Simulation summary

The etch step (*Ge)(*Si)GeCl2 → the surface without it + GeCl2(g) (GeCl2 leaving; once the site has reacted with 1 HCl) on (100)-oriented Si0.5Ge0.5 with a 2×1 surface whose dimer atoms each carry one Cl (at the Ge that starts bonded to Cl at 2.17, Cl at 2.18, Si at 2.41 and Ge at 2.45 Å, whose 2.41 Å bond breaks, whose 2.45 Å bond breaks, 1.22 nm² cell) was studied in transition-state theory on HSE06-D3(BJ)//r2SCAN+rVV10 (remark: r2SCAN+rVV10 missed its lab check on barriers; includes the strain of a crowded layer; one random arrangement of the alloy; the products lie above the transition state), where its log10 rate constant for passage through the transition state (s⁻¹, T = 25 °C) equals -14.3, its log10 rate constant for passage through the transition state (s⁻¹, T = 250 °C) equals -2.3 and its log10 rate constant for passage through the transition state (s⁻¹, T = 600 °C) equals 4.0.

Within transition-state theory on rev-vdW-DF2//r2SCAN+rVV10, the reaction O-SiHMe2* + O3 → O-SiHMe(OOOMe)* (oxidant's insertion; following O-H* + SiH2Me2 → O-SiHMe2* + H2; the grafted Si is bonded to one O of the surface) on α-cristobalite SiO2(101) with 4.9 Q3 silanols (single Si-OH) per nm² (1.63 nm² cell) (remark: not checked against measurements; a lower path may exist; a spin crossing wasn't calculated; one determinant describes ozone poorly; other bonds change too) is found to have a common logarithm of the rate constant in s⁻¹ for the adsorbed reactant to cross the barrier at 300 °C of 4.2 and a common logarithm of the rate constant in s⁻¹ for the adsorbed reactant to cross the barrier at 400 °C of 5.3.